ScTi2B4 (space group Immm) by r²SCAN+rVV10+SOC → volume 10.3 Å³/atom
Al4As3Bi (space group P-43m) by DFT-PBEsol → energy of formation -0.25 eV/atom
Cs3Ag2Cl2Br3 (space group I4/mmm), +2% uniaxial strain along [110] by DFT-r2SCAN → lattice constant a 5.204 Å, lattice constant c 27.96 Å, density 4.059 g/cm³, mean distance to the nearest neighbour 3.054 Å, shortest distance from Br to its first shell of neighbours 2.651 Å, longest distance from Br to its first shell of neighbours 3.968 Å
NbWV2Ge2 (space group P4mm) by optB88-vdW → volume 15.2 Å³/atom
K3Ag2AuF6 (space group C2/m) by DFT-HSE06 → calculated band gap 4.18 eV
NiCu2Al (space group F-43m), on the lattice of PtCu2Al by DFT-r2SCAN → mean distance to the nearest neighbour 2.571 Å, mean distance from the Ni site to its 8 nearest neighbours 2.571 Å
CdZn3S3Se (space group R3m) by DFT-r2SCAN → lowest optical phonon at the zone centre (negative if imaginary) 65.88 cm⁻¹, mean lattice thermal conductivity at 300 K 11.15 W/(m K), lattice thermal conductivity across the c axis at 300 K 11.14 W/(m K), lattice thermal conductivity along the c axis at 300 K 11.15 W/(m K), mean lattice thermal conductivity at 300 K with a single isotope of each element 11.57 W/(m K)
ordered MgS0.25Se0.75 (space group I-42m) by DFT-r2SCAN → lowest optical phonon at the zone centre (negative if imaginary) 91.19 cm⁻¹, mean electronic relative permittivity 4.131, long-wavelength refractive index (mean over directions) 2.032, birefringence (extraordinary less ordinary index) 0.001
TaRu2Co (space group P4/mmm) by TM → energy of formation -0.18 eV/atom
AgInSnS4 (space group I-4) by DFT-PBEsol → bulk modulus 29 GPa
CdPbF6 (space group R-3), +1.5% biaxial strain in the (0001) plane by DFT-HSE06 (remark: doubtful: it relaxed to a cell whose proportions differ from the given one's by over 8%) → lowest optical phonon at the zone centre (negative if imaginary) 61.36 cm⁻¹
CsNaPdH2 (space group I4mm) by M11-L (remark: doubtful: the gap is so narrow that the bands may be inverted) → hole mass (harmonic mean over directions) 1.194 m_e
YZrCd2 (space group P4/mmm) by DFT-HSE06 → volume 23.8 Å³/atom
Au2In2CuSb (space group R3m) by DFT-PBEsol → energy of formation -0.05 eV/atom
Ba4N2HI (space group R-3m) by PET-MAD-S 1.6 (machine-learned potential) → volume 27.8 Å³/atom
InGaSTe (space group P3m1) by r²SCAN+D3(BJ) → lattice constant a 3.970 Å, lattice constant c 8.286 Å, density 5.053 g/cm³, mean distance to the nearest neighbour 2.573 Å, mean distance from Te to its 3 nearest neighbours 2.767 Å